DFT results

| Compound | Symmetry | Case | Method | Remark | Result |
|---|---|---|---|---|---|
| FeNiCdZn | Pmm2 | +2.4% biaxial strain in the (001) plane, other dimensions held | GGA-PBE | doubtful | ΔE vs. the undeformed cell 11.44 meV/atom |
| SiO2 | Fd-3m | +1% biaxial strain in the (110) plane | BKS (force field) | - | ΔE vs. the undeformed cell 2.891 meV/atom; mean in-plane normal stress in the tension-positive convention 2.738 GPa |
| ZrTiSi4 | Pmmn, orthorhombic | biaxially strained by +3% in the (010) plane, cell otherwise fixed | SevenNet-0 (machine-learned potential) | - | ΔE vs. the undeformed cell 22.04 meV/atom; mean in-plane normal stress in the tension-positive convention 7.136 GPa |
| W2MoO9 | Cmmm, orthorhombic | +1.5% axial strain along [010] at fixed cross-section | GGA-PBE | - | ΔE vs. the undeformed cell 3.476 meV/atom; stress along the uniaxial loading direction (positive for tension) 5.168 GPa |
| MgZnCl4 | C2/m, monoclinic | biaxially strained by +1.6% in the (100) plane, cell otherwise fixed | r2SCAN+D4 | doubtful: it includes the strain energy of another functional's geometry | ΔE vs. the undeformed cell 3.811 meV/atom |
| YCI | - | 2D slab, uniaxially strained by +1% along a shortest lattice vector | MACE-MPA-0 (machine-learned potential) | - | ΔE vs. the undeformed cell 0.667 meV/atom; uniaxial stress as force per unit width (positive for tension) 0.890 N/m |
| B1 zinc monoxide | - | under biaxial strain of +4.5% in the (001) plane | PET-OMAD-S (machine-learned potential) | - | ΔE vs. the undeformed cell 19.92 meV/atom; mean in-plane normal stress in the tension-positive convention 6.665 GPa |
| Ni3Zn2Al | P4/mmm, tetragonal | -2.4% [110] uniaxial strain | PET-OMAD-S (machine-learned potential) | - | ΔE vs. the undeformed cell 2.593 meV/atom; stress along the uniaxial loading direction (positive for tension) -3.266 GPa |
| CrWN2 | Pmm2, orthorhombic | -2% [010] uniaxial strain | MACE-MPA-0 (machine-learned potential) | - | ΔE vs. the undeformed cell 5.457 meV/atom; stress along the uniaxial loading direction (positive for tension) -9.714 GPa |
| GaAl2N3 | P3m1, trigonal | under biaxial strain of +0.75% in the (10-10) plane | GGA-PBE | - | ΔE vs. the undeformed cell 1.506 meV/atom; mean in-plane normal stress in the tension-positive convention 2.874 GPa |
| anatase titanium(IV) oxide | I41/amd, tetragonal | under biaxial strain of +1% in the (110) plane | GFN1-xTB (tight binding) | - | ΔE vs. the undeformed cell 1.395 meV/atom; mean in-plane normal stress in the tension-positive convention 2.169 GPa |
| MgCd2SSe2 | Imm2, orthorhombic | biaxially strained by -3.6% in the (001) plane, cell otherwise fixed | DFT-LDA | - | ΔE vs. the undeformed cell 26.86 meV/atom; mean in-plane normal stress in the tension-positive convention -5.016 GPa |
| Li4AgF5 | R-3m, rhombohedral | under biaxial strain of +1% in the (0001) plane | DFT-LDA | - | ΔE vs. the undeformed cell 0.904 meV/atom; mean in-plane normal stress in the tension-positive convention 1.644 GPa |
| In3GaAs2Sb2 | P-4m2, tetragonal | biaxially strained by +1.5% in the (001) plane, cell otherwise fixed | GGA-PBE | - | ΔE vs. the undeformed cell 4.101 meV/atom; mean in-plane normal stress in the tension-positive convention 1.383 GPa |
| KLaSiS4 | P21/m, monoclinic | under biaxial strain of +1.2% in the (001) plane | PET-OMat-S (machine-learned potential) | - | ΔE vs. the undeformed cell 1.335 meV/atom; mean in-plane normal stress in the tension-positive convention 0.642 GPa |
| titanium monoaluminide (TiAl) | P4/nmm, tetragonal | +1% [110] uniaxial strain | r²SCAN | doubtful | ΔE vs. the undeformed cell 0.520 meV/atom |
| InSbNP | P3m1, trigonal | under biaxial strain of -1% in the (0001) plane | PBE+D3(BJ) | - | ΔE vs. the undeformed cell 3.048 meV/atom; mean in-plane normal stress in the tension-positive convention -2.152 GPa |
| CsSnCl2Br perovskite | P4/mmm, tetragonal | under biaxial strain of +1% in the (001) plane | PET-OMAD-S (machine-learned potential) | - | ΔE vs. the undeformed cell 1.331 meV/atom; mean in-plane normal stress in the tension-positive convention 0.595 GPa |
| Y4Ti3SnO14 | R-3m, rhombohedral | shear strain of +4.5% between the [1-100] and [11-20] directions | r²SCAN | - | ΔE vs. the undeformed cell 8.513 meV/atom; shearing stress 5.030 GPa |
| InGaO3 | R3c | +1.6% biaxial strain in the (0001) plane, other dimensions held | GGA-PBEsol | - | ΔE vs. the undeformed cell 8.152 meV/atom; mean in-plane normal stress in the tension-positive convention 7.151 GPa |
| InGa2AlP4 | P-4m2, tetragonal | +4.5% axial strain along [001] at fixed cross-section | GGA-PBEsol | - | ΔE vs. the undeformed cell 15.76 meV/atom; stress along the uniaxial loading direction (positive for tension) 5.248 GPa |
| In3GaTe4 | I422 | -0.8% uniaxial strain along [001] | optB88-vdW | - | ΔE vs. the undeformed cell 0.327 meV/atom; stress along the uniaxial loading direction (positive for tension) -0.392 GPa |
| KIr4O8 | I4/m, tetragonal | +2% [001] uniaxial strain | GGA-PBE | - | ΔE vs. the undeformed cell 5.220 meV/atom; stress along the uniaxial loading direction (positive for tension) 6.897 GPa |
| Lu2CdSe4 | Fd-3m | +1% biaxial strain in the (110) plane | PET-OMat-S (machine-learned potential) | - | ΔE vs. the undeformed cell 1.538 meV/atom; mean in-plane normal stress in the tension-positive convention 0.873 GPa |
| In2GaAs3 | P3m1, trigonal | under biaxial strain of +4.5% in the (0001) plane | PET-OMat-S+D3(BJ) (machine-learned potential) | - | ΔE vs. the undeformed cell 36.17 meV/atom; mean in-plane normal stress in the tension-positive convention 4.494 GPa |
| MgCdZn2O4 | Amm2, orthorhombic | under biaxial strain of -2.4% in the (001) plane | MACE-MPA-0+D3(BJ) (machine-learned potential) | - | ΔE vs. the undeformed cell 7.987 meV/atom; mean in-plane normal stress in the tension-positive convention -4.004 GPa |
| Mg2SnGeO6 | R3, rhombohedral | shear strain of +4.5% between the [1-100] and [0001] directions | rigid-ion Morse (force field) | - | ΔE vs. the undeformed cell 3.811 meV/atom; shearing stress 2.503 GPa |
| Lu2Ni3Si5 | Ibam, orthorhombic | -1% [010] uniaxial strain | PET-OMat-S (machine-learned potential) | - | ΔE vs. the undeformed cell 0.668 meV/atom; stress along the uniaxial loading direction (positive for tension) -1.426 GPa |
| BaMnSb2 | I4/mmm | -0.75% uniaxial strain along [110] | MACE-MPA-0 (machine-learned potential) | - | ΔE vs. the undeformed cell 0.287 meV/atom; stress along the uniaxial loading direction (positive for tension) -0.403 GPa |
| KBa4Sb3O | I4/mcm | -0.75% biaxial strain in the (010) plane | r²SCAN | - | ΔE vs. the undeformed cell 0.700 meV/atom; mean in-plane normal stress in the tension-positive convention -0.415 GPa |
| Ge3Sc2Se3Te3 | C2/m, monoclinic | -0.8% [001] uniaxial strain | PET-OMat-S (machine-learned potential) | - | ΔE vs. the undeformed cell 0.345 meV/atom; stress along the uniaxial loading direction (positive for tension) -0.521 GPa |
| Al4P2AsSb | Pmm2, orthorhombic | +1% [010] uniaxial strain | GGA-PBEsol | - | ΔE vs. the undeformed cell 0.720 meV/atom; stress along the uniaxial loading direction (positive for tension) 1.028 GPa |